Formula; Symmetry; System; Theory; DOS near EF (about ±0.4 eV) [states/eV per atom]
Pb3La5C; P63/mcm; P_C center, on 1 of 4 sublattice sites; r2SCAN; 0.698